According to r²SCAN+rVV10, the famatinite-type Cu3SbSe4(102) surface has a work function of 5.3 eV.
At the r2SCAN meta-GGA level, the antiperovskite Nd3InC(110) surface shows a work function of 2.2 eV.
According to r2SCAN meta-GGA, the Fe2CrAl(210) surface [F-43m, #216] has a work function of 4.3 eV.
According to r2SCAN meta-GGA, the (111) surface of SrNiGe2 [Cmcm] (no spin) has a work function of 3.7 eV.
At the r2SCAN meta-GGA level, the (11-20) surface of Ta2V3Ge [P63/mmc] shows a work function of 3.8 eV.
According to r2SCAN meta-GGA, the Mn2Fe5Al(10-10) surface [R-3m, #166] has a work function of 4.0 eV.
According to r2SCAN meta-GGA, the (10-11) surface of HfMn6Ge6 [P6/mmm] has a work function of 4.6 eV.
According to r²SCAN+rVV10, the (011) surface of MnP-type PdGe [Pnma] has a work function of 4.7 eV.
According to r2SCAN meta-GGA, the FeCo6Ga5(010) surface [Cmmm, #65] has a work function of 4.8 eV.
Experiment gives Hf (P63/mmc) a work function of 3.53 eV (Richardson plot, bulk metal, thermionic emission). According to r2SCAN meta-GGA, the hcp Hf(11-23) surface has a work function of 3.4 eV.
According to r2SCAN meta-GGA, the Fe3AlSi2(30-31) surface [P6/mmm, #191] has a work function of 4.4 eV.
At the r2SCAN meta-GGA level, the ZnAl3(210) surface [Pm-3m, #221] shows a work function of 4.3 eV.
According to r2SCAN meta-GGA, the ScWC2(10-14) surface [R-3m, #166] has a work function of 3.8 eV.
According to r²SCAN+rVV10, the Th4SiBi3(121) surface [P2/c, #13] has a work function of 3.5 eV.
At the r²SCAN+rVV10 level, the (012) surface of Nb8Ru [Fmmm] shows a work function of 3.7 eV.
According to r2SCAN meta-GGA, the Cu2BeGeSe4(102) surface [I-42m, #121] has a work function of 5.4 eV.